Simulation summary

| crystal | symmetry | system | functional | remark | result |
|---|---|---|---|---|---|
| CdCa3O4 | Pmmm | - | r2SCAN | - | lowest zone-center optical phonon frequency (negative if imaginary) 110.5 cm^-1; mean high-frequency relative permittivity 3.930; n_avg (long-wavelength limit, mean over directions) 1.982 |
| CdLiAgSiS4 | I-4 | - | r2SCAN | - | lowest zone-center optical phonon frequency (negative if imaginary) 47.60 cm^-1; mean high-frequency relative permittivity 5.079; n_avg (long-wavelength limit, mean over directions) 2.254; extraordinary minus ordinary refractive index -0.056 |
| TaScMg | P3m1 | - | HSE12 | - | lowest zone-center optical phonon frequency (negative if imaginary) 113.8 cm^-1 |
| ZrCuIn | P63mc | - | SevenNet-l3i5 (machine-learned potential) | doubtful: it relaxed to a cell whose proportions differ from the given one's by over 8% | lowest zone-center optical phonon frequency (negative if imaginary) 77.00 cm^-1 |
| KNa2BiBr6 | R3 | -0.8% biaxial strain in the (0001) plane | HISS | - | lowest zone-center optical phonon frequency (negative if imaginary) 43.18 cm^-1 |
| SnGe2Se6 | C2/m | keeping the SnPt2Se6 lattice | r²SCAN+rVV10 | - | lowest zone-center optical phonon frequency (negative if imaginary) 59.79 cm^-1 |
| Mg3HgTe4 | P-43m | -1.5% uniaxial strain along [001] | PBEsol | - | lowest zone-center optical phonon frequency (negative if imaginary) 29.87 cm^-1 |
| AuMoZr2 | Fm-3m | (001)-plane biaxial strain: +3% | HSE06 | - | lowest zone-center optical phonon frequency (negative if imaginary) 114.4 cm^-1 |
| wurtzite CdO | P63mc | +1% uniaxial strain along [1-100] | PBEsol | - | lowest zone-center optical phonon frequency (negative if imaginary) 55.11 cm^-1 |
| Ta3Mn2 | R-3m | - | PET-OMat-S (machine-learned potential) | - | lowest zone-center optical phonon frequency (negative if imaginary) 143.4 cm^-1 |
| Sn2ScLiO6 | R3 | -2.4% strain applied along the [0001] axis | PBEsol | - | lowest zone-center optical phonon frequency (negative if imaginary) 174.8 cm^-1 |
| Tl4SbAsBi2 | I-4 | - | MACE-MPA-0 (machine-learned potential) | - | lowest zone-center optical phonon frequency (negative if imaginary) 14.90 cm^-1 |